crystal & space group & system & method & result & expt. \\
\hline
CdHfO3 & R-3 & - & HSE & onset of strong absorption (10 per μm) 5.607 eV; reflectance at 589 nm 10.23 %; refractive index at 589 nm 1.940; extinction coefficient at 589 nm 0.000; refractive index at 193 nm 2.413; extinction coefficient at 193 nm 0.330 & - \\
Al$_{3}$Ti$_{5}$ & Fmmm, #69 & - & r²SCAN & lattice constant a 5.731 Å; lattice constant b 8.050 Å; lattice constant c 11.38 Å; density 4.053 g/cm³; mean distance to the nearest neighbour 2.819 Å; mean distance from Ti to its 12 nearest neighbours 2.851 Å & - \\
Al$_{4}$Ca$_{2}$PdPt$_{3}$ & P-4m2, #115 & neutral antisite Al on the Pd sublattice, 40 atoms per supercell & GGA-PBEsol & density of states within about 0.4 eV of the Fermi level 0.493 states/eV per atom & - \\
MgPb$_{3}$S$_{4}$ & R-3m, #166 & neutral Pb monovacancy (site 1 of 2), 32-atom supercell, referenced to the pure elements & rSCAN & formation energy 2.53 eV & - \\
Zn6S5Se & C2 & neutral S vacancy (site 2 of 3), 36-atom cell, from the pure elements & r²SCAN & formation energy 4.08 eV & - \\
galena (lead(II) sulfide) & - & - & r²SCAN & lattice constant a 5.975 Å; density 7.451 g/cm³; mean distance to the nearest neighbour 2.987 Å; shortest distance between two atoms 2.987 Å & a = 5.936 Å (cubic, 299 K), density 7.5 g/cm³ (300 K) \\
AgO$_{2}$Rb$_{5}$Te & P4/mmm, #123 & neutral antisite Te on the Ag sublattice, 36 atoms per supercell & HSE & computed widest gap near the Fermi level 1.192 eV; computed gap between filled and empty levels 1.101 eV; net spin moment of the cell 1 μB; largest spin moment on one atom 0.273 μB & - \\
Cu$_{4}$NiPt$_{3}$ & Amm2, #38 & - & r²SCAN & lattice constant a 2.686 Å; lattice constant b 7.333 Å; lattice constant c 10.55 Å & - \\
InRhRuTi & F-43m, #216 & - & HSE & density of states within about 0.2 eV of the Fermi level 0.070 states/eV per atom & - \\
FeCo3Si4 & R3 & neutral Fe vacancy, 32-atom cell & r²SCAN & mean outward shift of the defect site's first shell of neighbours -0.036 Å; largest shift of a host atom 0.144 Å & - \\
AgLiO$_{4}$Sr$_{2}$ & P4/mmm, #123 & neutral Ag monovacancy, 32-atom supercell, referenced to the pure elements & GGA-PBEsol & formation energy 3.95 eV & - \\
AlMg$_{4}$Rh$_{8}$Si$_{3}$ & Pm-3m, #221 & - & MACE-MPA-0 (machine-learned potential) & transverse speed of sound in a polycrystal 3.280 km/s; elastic Debye temperature 455.4 K & - \\